crystal; symmetry; system; method; result
monoclinic ordered In0.4Ga0.4Al0.2P; Cm; under biaxial strain of +2% in the (010) plane, other dimensions fixed; PET-OMat-S (machine-learned potential); "energy relative to the unstrained cell 9.413 meV/atom; mean in-plane stress, positive in tension 3.136 GPa"
CdGaAlS4; -; atomically thin sheet, keeping the AlGaMgS4 lattice; DFT-r2SCAN; density of states within about 0.2 eV of the Fermi level 0.244 states/eV per atom
trigonal ordered CdS0.5Se0.5; P3m1; (11-20) plane strained biaxially by +2.25%; MACE-MPA-0+D3(BJ) (machine-learned potential); volume 28 Å³/atom
orthorhombic Ti2ScKO6; Amm2; -; DFT-PBE; hole mass (harmonic mean over directions) 1.721 m_e